Calculated properties

* alpha-quartz silica, zirconium-aluminum pair (Zr_Si–Al_Si), total magnetic moment 2 μB for q = +1 and 1 μB for q = 0, metastable configuration at q = +1: HISS (remark: the same atoms are lower as another defect; this method missed its lab check) transition level above valence band (+1/0) 0.62 eV, transition level below conduction band (+1/0) 8.35 eV
* reaction CH3CH* + O* → CH2CH* + OH* on the Ir(100) surface: RPBE//rev-vdW-DF2 activation barrier from the separately adsorbed reactants 0.94 eV
* wurtzite AlN (space group P63mc), Sc on Al's site next to a vacancy of Al, charge -1, spin 1, about Cs symmetry, nucleus: N with 3 Al at 1.87 to 1.89 Å, with the most spin, mean of 2 alike: r2SCAN on HSE06 geometries (remark: in a test radical the isotropic part was over 25% off the all-electron value) isotropic ¹⁴N hyperfine coupling a 25.4 MHz, axial ¹⁴N hyperfine coupling b (A∥ = a + 2b) 17.7 MHz
* a parallel bilayer of CdI2-type PbCl2 sliding from AbC AbC to AbC BcA stacking, sites lettered from the bottom, anions in capitals: rev-vdW-DF2 (remark: not checked against measurements) lattice constant (fixed at the lone layer's) 4.307 Å, peak interlayer shear stress (out of AbC BcA stacking) 399 MPa
* a-InGaZnO (In:Ga:Zn = 2:3:1), O atom (bonded to 1 In, 1 Ga and 1 Zn; to 1 In, 2 Ga and 1 Zn without the defect; 3.03 Å from the defect) at an O vacancy (charge +2; the missing O was bonded to 1 In, 2 Ga and 1 Zn; nearest metals In at 2.0 Å, Ga at 2.0 Å, Zn at 2.2 Å, Ga at 2.4 Å and Ga at 3.4 Å): DFT (r2SCAN) (remark: not checked against measurements; a learned potential made the glass; includes a lasting rearrangement of the glass; without the cell's charged background, about 0.2 eV higher per unit of positive charge; with the core hole its sign may differ) initial-state O 1s binding-energy shift (relative to its element's mean in the defect-free film) 0.10 eV, initial-state O 1s binding-energy shift (relative to the same atom without the defect) -0.24 eV
* H2O adsorbed on Mo(321) precovered with 1.2 C6H6 per nm², 1.67 nm² cell: RPBE//rev-vdW-DF2 (remark: the same calculation in rev-vdW-DF2 missed its lab check on clean surfaces) adsorption energy (negative if bound) -0.51 eV
* an extra B atom in amorphous Ti35Al15N50, in one cell, at the highest saddle of the easiest endless path, with nearby atoms N 1.37, Ti 2.00, Ti 2.06, Ti 2.18, Ti 2.40 Å away: DFT (r2SCAN) (remark: a learned potential made the glass; no mode is imaginary here, as the unstable one also moves the host) vibrational frequency of B in the fixed host (lowest of three modes) 215 cm⁻¹, vibrational frequency of B in the fixed host (middle of three modes) 729 cm⁻¹, vibrational frequency of B in the fixed host (highest of three modes) 1128 cm⁻¹
* ordered Hf0.5Zr0.5O2 (space group Pc, no. 7), strontium-nitrogen pair (Sr_Hf–N_O), polar orthorhombic phase, Hf and Zr in alternate (001) planes, charge +2, spin 1/2, on the O site with 2 Hf and 1 Zr at a mean 2.11 Å, about C1 symmetry, nucleus: Hf with 7 O at 2.01 to 2.35 Å and 1 N at 2.65 Å, 2.65 Å from the atom with the most spin: hybrid DFT (HSE06) (remark: the isotropic part lacks core polarization) principal ¹⁷⁷Hf hyperfine value (smallest in size) 2.19 MHz, principal ¹⁷⁷Hf hyperfine value (middle in size) 2.98 MHz, principal ¹⁷⁷Hf hyperfine value (largest in size) 4.47 MHz
* layered hexagonal phase of GaN containing zinc at 25% and tin at 25% of the cation sites, constrained to stay flat, cell and ions relaxed to zero stress, single Ga24Zn12Sn12N48 SQS cell: DFT (r2SCAN) (remark: not checked against measurements) energy relative to the wurtzite phase 354.4 meV per formula unit
* Ru(0001) with 0.25 ML of O in hcp hollows, (2×2), band of the C-C stretch of CH bonded to two C and Pt (mixed with the bend of CH bonded to two C and Pt; C-C stretch of CH3 bonded to C; the 3rd highest in wavenumber of 3 such; one mode per cell) at the reacting site after the step Pt(MeCp)Me3 → Pt(MeCp)Me2* + Me*, A_cell = 1.0 nm²: DFT (PBEsol) (remark: not checked against measurements; the product may have lower forms) infrared intensity (per cell, field normal to the surface) 0.3 km/mol
* one Br atom on free-standing monolayer h-BN with an O-substituted single B vacancy (its 3 rim atoms replaced by O): HSE06-D3(BJ) on r2SCAN+rVV10 geometries (remark: barely checked against measurements) binding energy (at its deepest site, against the free atom, positive if bound) 0.42 eV, energy relative to ½ Br2 (at its deepest site) 0.73 eV, energy relative to an adatom on the pristine sheet (at its deepest site) 0.00 eV
* CH3 adsorbed on Rh(211) precovered with 1.7 (EtCp) per nm², 1.78 nm² cell: RPBE//rev-vdW-DF2 (remark: the same calculation in rev-vdW-DF2 missed its lab check on clean surfaces; the clean surface's cell may differ in width) change in adsorption energy from the clean surface (positive if weaker) 0.05 eV
* amorphous Si36F8O68 representing fluorosilicate glass (SiOF) with 7 at.% F, reaction Si-O + HBr → Si-Br + H-O of one molecule with one Si-O bond, for one 1.62 Å bond between the attacked Si (bound to 1 F, 3 O) and the leaving O (bound to 2 Si, bond angle 133°), selected for a low-energy transition state: transition-state theory on r2SCAN+rVV10 (remark: not checked against measurements; the glass is a bond-switching model; rough, as the saddle's unstable mode wasn't resolved; no tunnelling or back reaction) log10 of the prefactor in s⁻¹ (including the zero-point term, 25 °C) 9.9, log10 of the rate constant in s⁻¹ (once the molecule is beside the bond, 400 °C) 0.4, log10 of the rate per bond in s⁻¹ (in equilibrium with the gas at 1 bar, 400 °C) -3.1, log10 of the prefactor in s⁻¹ (including the zero-point term, 400 °C) 10.3, log10 of the rate constant in s⁻¹ (once the molecule is beside the bond, 900 °C) 4.7, log10 of the rate per bond in s⁻¹ (in equilibrium with the gas at 1 bar, 900 °C) 0.4
* tetragonal Al3 Hf1 (space group I4/mmm, no. 139), native hafnium interstitial (Hf_i), D0_22 structure: RPBE (remark: the same calculation in r2SCAN missed its lab check on diffusion in compounds; its lowest form is Hf on Al's site plus Al interstitial; a lower path may exist) saddle-point energy relative to the unreconstructed defect (along c) 1.11 eV
* isolated Fe adatom at the B-type step (triangular microfacet) on Ag(111): transition-state theory on r2SCAN+rVV10 (remark: this method missed its lab check on barriers; the prefactor is assumed, and may be tenfold off; only a scale, as the barrier is under 3 kT) rate per path of descending the step by exchange (250 °C) 2.3e+11 s⁻¹, rate per path of descending the step by exchange (400 °C) 3.8e+11 s⁻¹
* SiO2 on the polar faces of Al0.25Ga0.75N, Al atom (bonded to 1 F at 1.67 Å and 3 N at 1.86 to 1.89 Å; bonded to the added F; 0.9 Å into the Al0.25Ga0.75N from the interface at the metal face (0001) of Al0.25Ga0.75N) at a Ga dangling bond (backed by three N) with added F (charge 0; at the interface at the metal face (0001) of Al0.25Ga0.75N) in a stack: hybrid DFT (HSE06) (remark: one small model of the interface; the passivant doesn't stay bonded at the defect; the defect has rebonded away from its first site) intrinsic-atomic-orbital (IAO) charge of Al (ground state) 1.21 e
* cubic Y2O3 (space group Ia-3), Ge on Y's site next to Si on Y's site, in its lowest form at each charge: hybrid DFT (HSE06) (remark: its two charges lie on unlike sites or axes; not checked against measurements) transition level above the valence band top at a hydrostatic volume change of -1.5% (+2/0) 3.448 eV, transition level above the valence band top at a hydrostatic volume change of +1.5% (+2/0) 3.253 eV, transition level above the valence band top at -2% biaxial strain in the (001) plane in the most favourable orientation (+2/0) 3.496 eV, transition level above the valence band top at +2% biaxial strain in the (001) plane in the most favourable orientation (+2/0) 3.232 eV, transition level above the valence band top at -1% strain under uniaxial stress along [110] in the most favourable orientation (+2/0) 3.378 eV, transition level above the valence band top at +1% strain under uniaxial stress along [110] in the most favourable orientation (+2/0) 3.352 eV
* W(110) clean surface, reaction F* + H* → HF (ligand's removal by adsorbed hydrogen; following HF → F* + H*), lateral cell area of 1.13 nm²: r2SCAN+rVV10 (remark: not checked against measurements) activation barrier 1.86 eV, reverse barrier (from the adsorbed products) 0.08 eV, overall barrier (largest rise from any state to a later one, desorption included) 2.19 eV
* amorphous oxide of Ga and Zn in the atomic ratio 5:1, O atom (bonded to 2 Ga; 1.55 Å from the defect) at interstitial H (charge -1; as a hydroxyl; nearest metals Ga at 2.4 Å, Ga at 2.5 Å, Ga at 2.6 Å, Ga at 2.6 Å and Ga at 2.9 Å): DFT (r2SCAN) (remark: not checked against measurements; a learned potential made the glass; metals trap two of the electrons; includes a lasting rearrangement of the glass; without the cell's charged background, about 0.2 eV higher per unit of positive charge; with the core hole its sign may differ) initial-state O 1s binding-energy shift (relative to its element's mean in the defect-free film) -0.03 eV, initial-state O 1s binding-energy shift (relative to the same atom without the defect) 0.58 eV
* reaction MoO2Cl2* + Si* → MoO2Cl* + SiCl* on Si-terminated Mo3Si(110) precovered with 11.8 O per nm², lateral cell area: 1.35 nm²: r2SCAN+rVV10//rev-vdW-DF2 (remark: the same calculation in rev-vdW-DF2 missed its lab check on clean surfaces' barriers; the layer has a lower arrangement that the search missed; the barrier may be too high, as the path starts above the reactants' lowest state; the surface itself rearranges; the layer rearranges into a higher form than its reference, and a lower one may exist) energy of the transition state less that on the clean surface, both relative to the gas 5.18 eV
* Mg 5-mer on Si(111) with a complete CH3 termination of one CH3 on every top Si atom, without surface reaction: rev-vdW-DF2 (remark: the same calculation in r2SCAN+rVV10 missed its lab check; a larger cell may hold a lower, longer shape; the flat form may be barely stable, or a saddle) energy of the heaped or upright form less the flat-lying form -0.33 eV
* unsupported 10-cation-layer slab model of the rutile (P42/mnm) SnO2 (001) surface, double-sided HF adsorption, 1 per side per 23 Å² cell: LDA on r2SCAN+rVV10 geometries (remark: not checked against measurements) surface energy (mean of both faces, relative to the crystal and free HF at 0 K) 0.6 J/m2, energy relative to the bulk rutile (P42/mnm) phase and free HF at 0 K 155.3 meV per cation, energy change from the bare film (per HF taken up, negative if favorable) -2.368 eV
* migration of the complex of substitutional S and a vacancy on Al sites along the Σ3 (112) symmetric tilt grain boundary about [1-10] in CsCl-structured NiAl: DFT (r2SCAN) (remark: not checked against measurements; may depend on the cell's width; the defect's lowest form includes an antisite, and might come apart) segregation energy from the same defect in bulk NiAl (negative if bound) -0.67 eV
* monoclinic Al3 N4 Y1 (space group Cm, no. 8), rhenium on the aluminum site (Re_Al), alloy with ordered site occupancy, 2a crystallographic site with 4 adjacent nitrogen atoms, 1.96 Å away on average: hybrid DFT (HSE06) distance from the Re atom to its nearest neighbour, N (charge -2) 2.02 Å, displacement of the Re atom from the lattice site (charge -2) 0.69 Å
* hexagonal La2O3 (space group P-3m1), Co on La's site, net spin 4 μB at charge 0 and 3 μB at charge -1: DFT (r2SCAN) (remark: such values missed their lab check) relaxation energy (charge 0, from the geometry of charge -1) 1.08 eV, Huang Rhys factor (charge 0, from the geometry of charge -1) 26, effective phonon energy (charge 0, along the 0/-1 configuration coordinate) 36 meV, relaxation energy (charge -1, from the geometry of charge 0) 1.06 eV, Huang Rhys factor (charge -1, from the geometry of charge 0) 28, effective phonon energy (charge -1, along the 0/-1 configuration coordinate) 32 meV
* a-InGaZnO (In:Ga:Zn = 1:3:6), O atom (bonded to 1 Ga and 3 Zn; to 1 Ga and 2 Zn without the defect; 2.59 Å from the defect) at an O vacancy (charge 0; the missing O was bonded to 1 Ga and 3 Zn; nearest metals Ga at 1.4 Å, Zn at 1.7 Å, Zn at 1.8 Å, Zn at 2.5 Å and Zn at 3.5 Å): DFT (r2SCAN) (remark: such values missed their lab check; a learned potential made the glass) quadrupole coupling C_Q of ¹⁷O 4.54 MHz, field-gradient asymmetry η 0.54
* β-Si3N4(0001) with 6.0 NH2 and 6.0 NH per nm², reaction N-SiH2(SiH3)* + NH3 → N-SiH2(NH2)* + SiH4 (co-reactant's ligand exchange; following N-H* + Si3H8 → N-SiH2(SiH3)* + SiH4; the grafted Si is bonded to one NH of the surface), 1.50 nm² cell: transition-state theory on HSE06-D3(BJ)//r2SCAN+rVV10 with a CCSD(T) cluster correction (remark: r2SCAN+rVV10 missed its lab check on barriers) log10 of the rate constant of crossing the barrier in s⁻¹ (from the adsorbed state, 300 °C) 0.3, log10 of the rate constant of crossing the barrier in s⁻¹ (from the adsorbed state, 400 °C) 2.0
* gaseous NiI, name: nickel monoiodide: binary-encounter-Bethe (BEB) theory on Hartree-Fock orbitals with an ωB97M-V threshold (remark: not checked against measurements; its ionization threshold is unsure) electron energy at the peak of the ionization cross section 62 eV
* Pd ad-cluster of 6 atoms on Al(111): r2SCAN+rVV10 (remark: this method missed its lab check; reactions weren't searched for, so a lower one may exist) energy of a form that breaks surface bonds, relative to the lowest intact form -1.79 eV
* bare TiN(100) surface, W atom (in F4W; bonded to 4 F, and to N and 2 Ti of the surface) of the adsorbed product of the step WF5* → WF4* + F* (earlier: WF6 dissociates at its bond to F), θ = 0.86 nm⁻²: PBEsol ΔSCF on r2SCAN+rVV10 geometries (remark: not checked against measurements; the product may have lower forms; less sure for a transition metal in a compound) core-level W 4f7/2 binding-energy shift (relative to W bonded to 6 F in gaseous WF6, after adding the adsorbate-free surface's work function) -10.02 eV
* amorphous In-Zn oxide (In:Zn = 1:2), In atom (bonded to 5 O at 2.08 to 2.20 Å), defect-free, quenched sample 3: LAK on r2SCAN geometries (remark: such values missed their lab check, which had only other elements; a learned potential made the glass) quadrupole coupling C_Q of ¹¹⁵In -186 MHz
* vitreous TiSi2O6, reaction Ti-O + NH3 → Ti-NH2 + H-O of one molecule with one Ti-O bond, at one typical 1.79 Å bond of the attacked TiO4 unit, leaving O attached to 1 Si and 1 Ti, its other bond at 129° to this one: r2SCAN on r2SCAN+rVV10 geometries (remark: the same calculation in r2SCAN+rVV10 missed its lab check on reaction energies; a learned potential made the glass; other bonds change too; the search is unsure in glasses with a metal; the attacked bond doesn't fully break) reaction energy (from the free gas and the empty glass, negative if favourable) 0.55 eV